DFT results

According to r2SCAN, YSc2Zr2 (P4/mbm) has an yttrium 4d density of states at the Fermi energy per eV per yttrium atom of 0.56, a scandium 3d density of states at the Fermi energy per eV per scandium atom of 0.79 and a zirconium 4d density of states at the Fermi energy per eV per zirconium atom of 0.84.

According to r2SCAN, Pd6Ag2Ge (P-62m) has a palladium 4d density of states at the Fermi energy per eV per palladium atom of 0.28, a silver 4d density of states at the Fermi energy per eV per silver atom of 0.068, a germanium 4s density of states at the Fermi energy per eV per germanium atom of 0.11 and a germanium 4p density of states at the Fermi energy per eV per germanium atom of 0.25.